Calculated properties

Br1 Cs2 I1 O6 (Cm) (-2% biaxial strain in the (001) plane) was studied in r2SCAN+D4, where its calculated band-gap energy equals 3.31 eV. Within mBJ, In1 N3 Y2 (P-3m1) (on the lattice of Sc2InN3) is found to have a calculated lowest direct bandgap of 2.481 eV. Within PBEsol, CdGeP2 (R3m) is found to have a N(E) within ~0.2 eV of E_F of 0.257 states/eV per atom and a ⟨v_F⟩ of 3.759 10⁵ m/s. Within PBEsol, Al2 Co1 Ni1 (P4/mmm) (+2% biaxial strain in the (001) plane) is found to have a N(E) within ~0.2 eV of E_F of 0.488 states/eV per atom, a ⟨v_F⟩ of 4.606 10⁵ m/s, a spin polarization around the Fermi energy of 17.75 %, a largest local spin magnetic moment μ_spin of 0.472 Bohr magnetons and a half-trace of the in-plane stress tensor (compression negative) of 2.116 GPa. In2 S1 Se1 (R3m) (+0.75% uniaxial strain along [0001]) was studied in PBE+D3(BJ), where its lattice parameter a equals 3.955 Å, its lattice constant c equals 24.72 Å, its ρ_calc equals 5.068 g/cm^3, its avg. NN distance r_NN equals 2.598 Å, its smallest first-neighbour distance of sulfur equals 2.555 Å and its longest center-to-vertex distance in the S coordination polyhedron equals 2.555 Å. Within r2SCAN, Ge1 Mg3 N6 Si2 (P31m) is found to have a calculated lowest direct bandgap of 1.412 eV. Within MACE-MPA-0+D3(BJ) (machine-learned potential), Sc4HfZrO10 (Amm2) (-1% biaxial strain in the (001) plane) is found to have an energy difference ΔE with respect to the unstrained lattice of 2.515 meV atom⁻¹ and a half-trace of the in-plane stress tensor (compression negative) of -2.969 GPa. Ca1 O6 Sr1 Ti2 (P4/mmm) was studied in LDA (remark: doubtful), where its directionally averaged hole effective mass (harmonic mean) equals 1.098 m_e.